First-principles data

compound, symmetry, case, method, remark, result
WMo5Al2, #115, "neutral tungsten vacancy, cell size N_atoms = 32", HSE06, -, D(E) averaged from about 0.4 eV below to about 0.4 eV above E_F 0.410 states/eV per atom
Y2TaPd9, P4/mmm, -, GGA-PBEsol, -, D(E) averaged from about 0.4 eV below to about 0.4 eV above E_F 0.198 states/eV per atom
L12 Pt3In, #221, "tantalum dopant on an indium site, 1 in every 8 substituted", rMS-RPBEl, -, D(E) averaged from about 0.4 eV below to about 0.4 eV above E_F 0.579 states/eV per atom
Y2PdAs2, P63mc, -, HSE06, -, D(E) averaged from about 0.4 eV below to about 0.4 eV above E_F 0.123 states/eV per atom
ScRuFe2C, #123, -, HSE06, -, D(E) averaged from about 0.4 eV below to about 0.4 eV above E_F 0.357 states/eV per atom; spin polarisation near the Fermi level -21.17 %; maximum atom-resolved spin moment 2.424 Bohr magnetons
Ba2CuZn7, P-4m2, -, GGA-PBEsol, doubtful: it relaxed to a cell whose proportions differ from the given one's by over 8%, D(E) averaged from about 0.4 eV below to about 0.4 eV above E_F 0.616 states/eV per atom
Sr4YSe5, #87, "tellurium dopant on a selenium site (next to 4 Sr and 2 Y), 1 in every 15 substituted", LDA, -, D(E) averaged from about 0.4 eV below to about 0.4 eV above E_F 0.276 states/eV per atom
Hf4Bi2SbP, P-3m1, -, r²SCAN, -, D(E) averaged from about 0.4 eV below to about 0.4 eV above E_F 0.296 states/eV per atom
Zr8Rh, I4/mmm, -, HSE06, -, D(E) averaged from about 0.4 eV below to about 0.4 eV above E_F 1.131 states/eV per atom
Ta3Mo3S5NSe6, -, "ultrathin sheet, dopants far apart", GGA-PBEsol, -, D(E) averaged from about 0.4 eV below to about 0.4 eV above E_F 0.513 states/eV per atom; energy change ΔE on forming the pair from isolated defects -0.104 eV
A15 Ta3Au, Pm-3n, "Hf substituting for Au, 1 in 8", HSE06, -, D(E) averaged from about 0.4 eV below to about 0.4 eV above E_F 0.783 states/eV per atom
Cr, #229, "substitutional copper dopant, 1 in every 32 substituted", HISS, -, D(E) averaged from about 0.4 eV below to about 0.4 eV above E_F 0.403 states/eV per atom
Ba3ScRu2O9, P-3m1, "La substituting for Ba (site 1 of 2), 1 in 6", WC, -, D(E) averaged from about 0.4 eV below to about 0.4 eV above E_F 0.535 states/eV per atom; total magnetization of the cell 0.000 Bohr magnetons; maximum atom-resolved spin moment 1.004 Bohr magnetons
Zr2AgIn, #139, "magnesium dopant on an indium site, 1 in every 8 substituted", r²SCAN, -, D(E) averaged from about 0.4 eV below to about 0.4 eV above E_F 0.925 states/eV per atom
TiTaCo2Al4, #25, -, r²SCAN+rVV10, -, D(E) averaged from about 0.4 eV below to about 0.4 eV above E_F 0.453 states/eV per atom
NiCu2Al3, #123, "lithium dopant on a copper site, 1 in every 8 substituted", HSE06, -, D(E) averaged from about 0.4 eV below to about 0.4 eV above E_F 0.167 states/eV per atom
Ba4Mg2RhCu, P-6m2, "neutral Rh-on-Mg antisite (next to 3 Rh), 32-atom cell", r²SCAN+rVV10, -, D(E) averaged from about 0.4 eV below to about 0.4 eV above E_F 0.843 states/eV per atom
RuRhCo, #156, -, GGA-PBEsol, -, D(E) averaged from about 0.4 eV below to about 0.4 eV above E_F 1.294 states/eV per atom; spin polarisation near the Fermi level -8.33 %; maximum atom-resolved spin moment 1.441 Bohr magnetons
TaSn3SSe7, #156, "bromine dopant on a sulfur site, 1 in every 4 substituted", r²SCAN+D3(BJ)-ATM, -, D(E) averaged from about 0.4 eV below to about 0.4 eV above E_F 0.266 states/eV per atom
CrCoP, #62, "tellurium dopant on a phosphorus site, 1 in every 8 substituted", AM05, -, D(E) averaged from about 0.4 eV below to about 0.4 eV above E_F 0.984 states/eV per atom; spin polarisation near the Fermi level 30.43 %; total magnetization of the cell 15.28 Bohr magnetons; maximum atom-resolved spin moment 1.758 Bohr magnetons
Mo2S3, #11, -, GGA-PBEsol, -, D(E) averaged from about 0.4 eV below to about 0.4 eV above E_F 0.410 states/eV per atom
1T-HfTe2, #164, "niobium dopant on a hafnium site, 1 in every 9 substituted", SOGGA, -, D(E) averaged from about 0.4 eV below to about 0.4 eV above E_F 0.364 states/eV per atom
RuNbO4, #113, -, GGA-PBEsol, -, D(E) averaged from about 0.4 eV below to about 0.4 eV above E_F 0.352 states/eV per atom
MnRh6Ga, #47, "silicon dopant on a gallium site, 1 in every 4 substituted", mBEEF, -, D(E) averaged from about 0.4 eV below to about 0.4 eV above E_F 0.893 states/eV per atom; total magnetization of the cell 0.001 Bohr magnetons; maximum atom-resolved spin moment 3.583 Bohr magnetons